DFT results

Ag8Ru8O27 in P1 by r²SCAN -> net magnetic moment μ 0.03 μ_B/atom
orthorhombic AgNbMoS₄ in Cmcm, element: Ag, temperature: 600, vacancies: 0 by PET-MAD corrected by r2SCAN+rVV10, by classical dynamics -> logarithm of the silver tracer diffusion coefficient D* (or its upper limit) in the pristine crystal at 600 K -4.58 log₁₀ of cm²/s, log₁₀ σ_Ag (ionic, 600 K, perfect crystal, MD with DFT-corrected potential, value or upper limit) 0.17 S/cm, activation energy for Ag diffusion in the perfect crystal from MD with a DFT-corrected potential 0.16 eV
rock salt ScS in Fm3̄m by r²SCAN -> modulus of elasticity in shear 60 GPa, modulus of elasticity 152 GPa
stillwellite-type BaBAsO₅ by r²SCAN -> formation energy -2.40 eV per atom
CaGa4 in C2/m, (100) surface by r²SCAN -> γ_surf 0.60 J m-2
rhombohedral MnVO₂ in R3̄m by r2SCAN+U -> maximum magnetic moment on an individual atom 4.21 Bohr magnetons, saturation magnetic polarisation J_s 0.00 T, FM stabilisation energy against the most favourable competing order -169 meV per magnetic atom
CeHfN2 in R-3m by r²SCAN -> modulus of elasticity in shear 137 GPa, modulus of elasticity 334 GPa
orthorhombic Zn₂SnSiN₄ in Pmn2₁, (010) surface plane, slab: large by learned potential, on a structure that it relaxed and DFT didn't -> O adsorption energy from a machine-learned potential (geometry optimized with that potential, not DFT) 2.60 eV, S adsorption energy from a machine-learned potential (geometry optimized with that potential, not DFT) 0.14 eV, adsorption energy of O relative to that of S from a machine-learned potential, on a structure relaxed with that potential rather than DFT 2.46 eV
tetragonal CaScPd₆ in P4/mmm by r²SCAN -> calculated electronic band gap 0.00 eV
tetragonal MgPd₂Sn in I4/mmm by r²SCAN -> net magnetic moment μ 0.00 μ_B/atom
CdSiN2 in Pna21 by r²SCAN -> density 5.90 g/cm^3, formation energy with respect to competing phases 17 meV/atom, cohesive energy of the solid 4.56 eV per atom
triclinic Li₃Mg₂Zn₇In₃Se₂S₁₃ in P1, substitutional P impurity at the S site (P_S) by the study of a defect (r2SCAN, against HSE06's band edges) -> defect formation enthalpy at mid-gap E_F under the growth conditions most favourable to the defect 0.35 eV
tetragonal RaHfN₂ in P4/nmm by r²SCAN -> density 9.58 g/cm^3, formation energy with respect to competing phases -124 meV/atom, cohesive energy of the solid 5.81 eV per atom
tetragonal CaZn(CO₃)₂ in P4̄n2 by PBE0 -> calculated electronic band gap 6.49 eV
hexagonal Th₅Bi₃ in P6₃/mcm, (0001) surface plane by r²SCAN (remark: on (0001), next to Th) -> r2SCAN CH₄(g) dissociative chemisorption barrier 0.54 eV, energy barrier for CH₄ dissociation from the molecularly adsorbed state (r²SCAN) 0.69 eV, TS energy for CH₄ bond scission calculated with the r2SCAN meta-GGA 0.54 eV, energy of dissociatively adsorbed CH₄ with adjacent fragments, using the r²SCAN functional -1.08 eV
orthorhombic Mg₂VN₃ in Cmc2₁ by the study of doping limits (r2SCAN+rVV10, against HSE06's band edges) -> E_F − E_V at the p-type doping limit 0.99 eV, n-type pinning energy below the CBM -0.30 eV, larger of the n-type and p-type doping limits 0.99 eV